formula & space group & theory & result \\
\hline
Sr3Rh2Zn9 & Immm & DFT-r2SCAN & ρ × λ (worst axis) 31.3 ×10⁻¹⁶ Ω m² \\
Zr$_{2}$Co$_{3}$Ga$_{5}$ & Ibam, No. 72 & DFT-r2SCAN & ρ × λ (worst axis) 47.7 ×10⁻¹⁶ Ω m²; transport spin polarisation 52 % \\
SrAu$_{2}$Al$_{4}$ & Pnma, No. 62 & DFT-r2SCAN & ρ × λ (worst axis) 66.6 ×10⁻¹⁶ Ω m² \\
HfGa3Al2 & Cmmm & DFT-r2SCAN & ρ × λ (worst axis) 16.0 ×10⁻¹⁶ Ω m² \\
Mg$_{6}$AgGa$_{2}$ & C2/m, No. 12 & DFT-r2SCAN & ρ × λ (worst axis) 13.1 ×10⁻¹⁶ Ω m² \\
LaNi4In6 & I-42m & DFT-r2SCAN & ρ × λ (worst axis) 44.1 ×10⁻¹⁶ Ω m² \\
YAu3Al & P21/m & DFT-r2SCAN & ρ × λ (worst axis) 26.4 ×10⁻¹⁶ Ω m² \\
YFe$_{2}$Ga$_{3}$ & Cmcm, No. 63 & DFT-r2SCAN & ρ × λ (worst axis) 36.5 ×10⁻¹⁶ Ω m² \\
Cu$_{2}$MgMnS$_{4}$ & I$\bar{4}$2m, No. 121 & DFT-r2SCAN & ρ × λ (worst axis) 48.0 ×10⁻¹⁶ Ω m²; transport spin polarisation 100 % \\
Sc$_{6}$AuAl$_{3}$ & P2$_{1}$/m, No. 11 & DFT-r2SCAN & ρ × λ (worst axis) 64.1 ×10⁻¹⁶ Ω m²; transport spin polarisation -7 % \\
Y$_{5}$Bi$_{4}$Se & I4/m, No. 87 & r²SCAN+rVV10 & ρ × λ (worst axis) 37.9 ×10⁻¹⁶ Ω m² \\
W2P3 & C2/m & DFT-r2SCAN & ρ × λ (worst axis) 42.1 ×10⁻¹⁶ Ω m² \\